Relaxed structures from a DFT study of the gas-phase reaction Ru(cyclo[CHCHCHCHN])(EtCp) + C6H5OH → Ru(OC6H5)(cyclo[CHCHCHCHN]) + EtCpH; second reactant: a molecular model of a phenolic hydroxyl, surface modeled: an oxidised carbon mask, or a resist, EtCpH: 1-ethylcyclopentadiene

They can include metastable forms and fragments. Learned potentials proposed many of the starting structures.

A free molecule (10 C, 9 H, 1 N, 1 O and 1 Ru atoms, singlet), relaxed in ωB97X-D3(BJ):
22
pbc="F F F"
Ru -0.411 0.392 -1.013
C -1.789 0.079 -2.611
H -2.488 0.816 -3.003
C -2.005 -0.863 -1.565
H -2.91 -1.004 -0.975
C -0.774 -1.605 -1.443
H -0.555 -2.43 -0.766
N 0.158 -1.185 -2.366
C -0.436 -0.14 -3.039
H 0.107 0.391 -3.821
O -0.93 1.832 0.282
C -0.026 1.25 1.057
C -0.305 0.732 2.356
H -1.274 0.956 2.808
C 0.643 -0.034 2.996
H 0.43 -0.424 3.996
C 1.883 -0.352 2.383
H 2.605 -0.979 2.913
C 2.175 0.141 1.13
H 3.136 -0.073 0.655
C 1.234 0.96 0.457
H 1.532 1.542 -0.432

The reactants' complex (17 C, 19 H, 1 N, 1 O and 1 Ru atoms, singlet), relaxed in ωB97X-D3(BJ):
39
pbc="F F F"
Ru 1.751 -0.155 -0.971
C -0.526 2.416 0.494
H -0.818 1.938 -0.453
H 0.197 3.217 0.271
H -1.425 2.884 0.923
C 0.052 1.384 1.46
H 0.276 1.866 2.429
H -0.697 0.608 1.67
C 1.318 0.722 0.985
C 1.649 -0.666 1.133
H 0.987 -1.422 1.552
C 2.979 -0.872 0.649
H 3.518 -1.819 0.631
C 3.476 0.388 0.185
H 4.461 0.571 -0.242
C 2.452 1.368 0.396
H 2.526 2.427 0.152
C 2.074 0.149 -3.116
H 2.875 0.747 -3.547
C 2.096 -1.25 -2.834
H 2.915 -1.946 -3.007
C 0.811 -1.565 -2.306
H 0.42 -2.537 -2.013
N 0.016 -0.438 -2.262
C 0.779 0.606 -2.742
H 0.357 1.605 -2.831
O -2.525 0.084 -1.31
H -1.667 -0.209 -1.71
C -2.619 -0.395 -0.046
C -1.884 -1.507 0.395
H -1.214 -2.016 -0.3
C -2.002 -1.944 1.715
H -1.424 -2.813 2.045
C -2.85 -1.29 2.611
H -2.936 -1.634 3.645
C -3.594 -0.194 2.163
H -4.268 0.326 2.851
C -3.484 0.252 0.847
H -4.051 1.116 0.491
